Rh4Co5Ni (P-6m2), +1% uniaxial deformation along [11-20]
functional: PBEsol
electronic DOS in a window of about ±0.2 eV centered on the Fermi energy: 1.288 states/eV per atom
DOS spin polarization near EF: -11.26 %
highest spin magnetic moment among all atomic sites: 1.740 μ_B
energy difference ΔE with respect to the unstrained lattice: 1.203 meV atom⁻¹
axial stress under uniaxial loading (tensile positive): 3.238 GPa

HgPb3S3Se (Pmmm)
functional: LDA
electronic DOS in a window of about ±0.2 eV centered on the Fermi energy: 0.072 states/eV per atom

Fe6Co (R-3m), under 3 GPa pressure
functional: rVV10
electronic DOS in a window of about ±0.2 eV centered on the Fermi energy: 0.871 states/eV per atom
DOS spin polarization near EF: 37.08 %
highest spin magnetic moment among all atomic sites: 2.505 μ_B
MCA energy (positive for easy-axis anisotropy): 0.003 meV atom⁻¹
MAE density (easy axis if positive): 0.044 MJ/m³
orbital magnetic moment of the most magnetic element: 0.048 μ_B

PuSb (Fm-3m), biaxially strained by +2.25% in the (001) plane, cell otherwise fixed
functional: PBEsol+SOC
electronic DOS in a window of about ±0.2 eV centered on the Fermi energy: 3.542 states/eV per atom
highest spin magnetic moment among all atomic sites: 4.657 μ_B
magnitude of the largest atomic orbital magnetic moment: 3.037 μ_B
expt.: unstrained PuSb (NaCl type, Fm-3m): ordered moment 0.75 μB (for Pu, ferromagnetic phase)

VAl4 (Im-3m)
functional: PBEsol
remark: doubtful
electronic DOS in a window of about ±0.2 eV centered on the Fermi energy: 0.973 states/eV per atom

RuN4 (P-1)
functional: PBEsol
electronic DOS in a window of about ±0.2 eV centered on the Fermi energy: 0.334 states/eV per atom

ScHfAu4Si2 (Amm2), ε_biax = -0.8% in the (001) plane
functional: HSE06
electronic DOS in a window of about ±0.2 eV centered on the Fermi energy: 0.214 states/eV per atom
energy difference ΔE with respect to the unstrained lattice: 1.797 meV atom⁻¹
mean biaxial stress (tension positive): -2.107 GPa

6R-TaSe2, +0.5% uniaxial deformation along [11-20]
functional: rev-vdW-DF2
electronic DOS in a window of about ±0.2 eV centered on the Fermi energy: 0.628 states/eV per atom